Calculated properties

Task: estimate the PBEsol result for KNaNb2O6 (space group P4/mmm) (remark: doubtful: the cell and its end members may not have kept one structure).
Answer: NaNbO$_3$–KNbO$_3$ mixing energy (P4/mbm endmembers as reference) 7.407 meV per atom